Calculated properties

Q: What does MACE-MPA-0 (machine-learned potential) give for NaNGeO (space group R3m) (remark: without LO-TO splitting)?
A: The top optical phonon is 879 cm-1.